Formula, System, Functional, Remark, q_Bader of the reacting O atom at the transition state [e], q_Bader of the reacting H atom at the transition state [e], q_Bader of the reacting Mo atom at the transition state [e], q_Bader of the reacting F atom at the transition state [e]
OH-terminated amorphous SiO2 (4.1 OH nm⁻²), "reaction O-H* + MoF6 → O-MoF5* + HF at a full inhibitor layer of bis(dimethylamino)dimethylsilane (bound by SiMe2(NMe2)2 + H* → SiC4H12N* + C2H7N; 2.1 per nm²), less one molecule per cell,, 1.45 nm² surface unit cell", r²SCAN+rVV10, one patch of a glass that a learned potential made; the reference layer relaxed to a lower form; the slab has a lower form, -1.41, 0.71, 3.02, -0.71